PET-MAD (a learned potential) predicts that P hopping along O-Si⁴⁺-CH2(for O) at a Si(111)/SiO2 interface, model A (around 36: Si-O-Si 159° and 132°) has an energy change in the hop of -0.220 eV.